DFT results

## clean Mo(110), inhibitor layer of butylphosphonic acid (bound by BuPO3H2 → PC4H10O3* + ½ H2), A = 1.54 nm², θ = 0.7 molecules nm⁻²
r²SCAN+rVV10 results
mean oxygen-molybdenum bond length to the surface: 2.26 angstrom
mean fragment charge (Bader) for the largest adsorbed piece of a molecule: -0.76 e
dipole moment change per cell with respect to the uninhibited surface (positive end outward = positive): 0.64 e Å